{"formula": "BiCu6AsS8", "sg": "F-43m", "xc": "SCAN", "remark": "doubtful: it includes the strain energy of another functional's geometry", "ΔE_mix vs. P-43m Cu3AsS4 and P-43m Cu3BiS4 [meV/atom]": 15.05}